[AM05] In2Ga3AlP4Sb2 (Cm) (remark: doubtful: it includes the strain energy of another functional's geometry): ΔH_mix relative to In5AlP4Sb2 (Cm) and Ga5AlP4Sb2 (Cm) = 10.59 meV atom⁻¹
[DFT (r2SCAN)] InGa4AlP4Sb2 (Cm): ΔH_mix relative to In5AlP4Sb2 (Cm) and Ga5AlP4Sb2 (Cm) = 9.703 meV atom⁻¹